DFT results

DFT-HSE06 gives a (100) slab of Mg-Hf-Ni compound MgHf$_{2}$Ni$_{2}$ in P4/mbm (10.8 Å thick) a density of states within about 0.2 eV of the Fermi energy of 0.546 states/eV per atom. DFT-r2SCAN predicts that a (100) slab of vanadium molybdenum tantalum oxide (VMoTaO$_{6}$) in P$\bar{4}$2$_{1}$m (7.1 Å thick) has a magnetic moment per atom of 0.22 μB per atom. DFT-HSE06 predicts that a neutral vanadium-on-tantalum antisite defect (site 1 of 3) in tantalum niobium vanadium nitride (Ta$_{4}$NbVN$_{6}$) in P$\bar{6}$ (36 atoms/cell) has a density of states within about 0.4 eV of the Fermi energy of 0.111 states/eV per atom. r²SCAN+rVV10 gives a neutral O interstitial in CrN2 in P63/mmc (54-atom cell, N-rich) (remark: doubtful: it includes the strain energy of another functional's geometry) a formation energy E$_{f}$ of 5.43 eV.